{"formula": "Bi₃S₆Sb", "sg": "P2₁/m", "xc": "r2SCAN+rVV10", "bulk modulus B [GPa]": 34}
{"formula": "Ga₅La₃O₁₂", "sg": "Ia3̄d", "case": "(100)-oriented surface", "xc": "r2SCAN", "specific surface energy [J/m^2]": 1.4}
{"formula": "AgZn3GaS5", "sg": "P1", "xc": "r2SCAN+rVV10", "mass density [g/cc]": 4.41, "decomposition energy ΔEd (compound minus competing phases) [meV/atom]": 13, "cohesive energy (E_coh) [eV per atom]": 3.48}
{"formula": "Nb4Cu3", "sg": "P6/mmm", "xc": "r2SCAN", "r2SCAN resistivity of a square wire of width 8 nm at 300 K, including any spin-orbit correction [micro-ohm cm]": 27.9, "r2SCAN Drude scattering time τ of electrons at 300 K, including any SOC correction [fs]": 6.4, "r2SCAN Ziman electron-phonon resistivity at 77 K, SOC-corrected where applicable [micro-ohm cm]": 6.87, "plasma energy ħω_p calculated with r2SCAN, including any SOC shift [eV]": 4.18, "d ln ρe-ph/dT at T = 300 K (r2SCAN, SOC-corrected where applicable) [% per K]": 0.361, "maximum-to-minimum directional resistivity ratio": 2.93}
{"formula": "CGa₂Mn₆", "sg": "P4/mmm", "xc": "PBEsol, at 300 K with vibrations", "atomic volume at 300 K with phonon contributions (PBEsol) [Å³ per atom]": 11.30}
{"formula": "Gd₂Ni₂Pb", "sg": "Cmmm", "xc": "r2SCAN, with independent particles", "248 nm k value of the film": 2.35, "optical constant n of the film at a wavelength of 248 nm": 1.51}
{"formula": "R-Nb2O5", "sg": "C2/m", "xc": "r2SCAN", "mass density [g/cc]": 4.50, "decomposition energy ΔEd (compound minus competing phases) [meV/atom]": 8, "cohesive energy (E_coh) [eV per atom]": 6.75, "measured": "Nb2O5 (monoclinic): density = 4.6 g/cm³; Nb2O5 (phase not stated): cohesive energy = 6.85 eV per atom (atomization enthalpy at 298 K, from measured heats, thermochemical cycle)"}
{"formula": "In₂O₇Ti₂", "sg": "C2/m", "xc": "r2SCANh", "average volume per atom [Å³ per atom]": 14}
{"formula": "In₃La₂Sn₃", "sg": "P4mm", "xc": "r2SCAN", "mass density [g/cc]": 7.38, "decomposition energy ΔEd (compound minus competing phases) [meV/atom]": 2, "cohesive energy (E_coh) [eV per atom]": 3.70, "density of states at the Fermi energy [per eV per atom]": 0.52}
{"formula": "Be₂HgZr₂", "sg": "P4/mbm", "xc": "Ziman's formula (on r2SCAN's electron-phonon coupling, with PBEsol's spin-orbit correction)", "d ln ρe-ph/dT at T = 300 K (r2SCAN, SOC-corrected where applicable) [% per K]": 0.404}
{"formula": "Ca₄MgPb₃", "sg": "Im3̄m", "xc": "r2SCAN", "mass density [g/cc]": 5.59, "decomposition energy ΔEd (compound minus competing phases) [meV/atom]": 118, "cohesive energy (E_coh) [eV per atom]": 2.84, "density of states at the Fermi energy [per eV per atom]": 0.52}
{"formula": "Co₄Ga₃Ge", "sg": "Im3̄m", "case": "u: 3.0, double counting: fixed, bands: r2scan, kelvin: 600, wavelength: 5000", "xc": "r2SCAN+DMFT at 600 K with U = 3 eV and a fixed double counting", "band gap in the paramagnetic state (DMFT optics) [eV]": 0.0, "reflectance at a wavelength of 5000 nm from dynamical mean-field theory [%]": 92, "α(5000 nm) from DMFT [per μm]": 38.5, "∫σ_DMFT(ω)dω/∫σ_band(ω)dω for ħω below 0.5 eV [%]": 91, "DMFT solar absorptance of a flat metal surface [%]": 46, "T_vis of a 10 nm metal film from DMFT [%]": 32}